DFT results

transition-state theory on PBEsol with r2SCAN+rVV10's prefactor run on lone Ru adatom on the Ge-alloyed W(110) surface, with Ge in 25% of top-layer sites (remark: not checked against measurements; the added element's arrangement is assumed) finished: surface-diffusion hop rate per path, lowest-barrier direction, 25 °C = 0.0039 s⁻¹, surface-diffusion hop rate per path, lowest-barrier direction, 100 °C = 3.5 s⁻¹, surface-diffusion hop rate per path, lowest-barrier direction, 250 °C = 8200 s⁻¹, surface-diffusion hop rate per path, lowest-barrier direction, 400 °C = 610000 s⁻¹